Calculations on Mg2Y6N (space group Fm-3m) (-2.4% (001) biaxial strain) with PBEsol+D3(BJ) yield a V/N of 24 Å3/atom.

Calculations on LiO2I (space group P42/ncm) with r2SCAN+D3(BJ) yield a V/N of 14 Å3/atom.

Calculations on ZnPbO3 (space group R32) with LDA yield a V/N of 12 Å3/atom.

With HSE12, we obtain for Li3ScAs2 (space group P-3m1) a V/N of 16 Å3/atom.

Calculations on FePd7 (space group Fm-3m) (+2.25% (110) biaxial strain) with SevenNet-0 (machine-learned potential) yield a V/N of 16 Å3/atom.

With PBEsol, we obtain for LaWO4 (space group C2/c) (+1% (010) biaxial strain) a V/N of 13 Å3/atom.

With PET-OMat-S (machine-learned potential), we obtain for Nb2Pt3 (space group P3m1) (12 GPa) a V/N of 16 Å3/atom.

Calculations on Ti2Pt6B (space group Fm-3m) with PET-OMat-S (machine-learned potential) yield a V/N of 15 Å3/atom.